Computed values

- FeVMoO7 [P-1]: r2SCAN+U shear modulus μ 25.1 GPa, modulus of elasticity 68.0 GPa, Poisson's ratio (μ) 0.35, calculated density 3.63 g/cc, bulk modulus 68.5 GPa, elastic anisotropy index Aᵁ 2.2